First-principles data

DFT-HSE06 run on V_Ga near the interface of SiO2 on polar Al0.25Ga0.75N surfaces, 0.8 Å into the Al0.25Ga0.75N from interface 1, the metal face, (0001), of Al0.25Ga0.75N against SiO2, at a site bonded to 3 N + 1 O (remark: one site in one model; a metastable level; includes a wider rearrangement of the stack; not converged with the cell's size; this method missed its lab check; includes rebonding) finished: vertical level above valence band of Al0.25Ga0.75N (charge -2 to -1) = 1.29 eV, relaxation energy after the vertical transition (charge -2 to -1) = 0.89 eV, mass-weighted displacement ΔQ between the charge states (-1/-2) = 30.5 amu^½ Å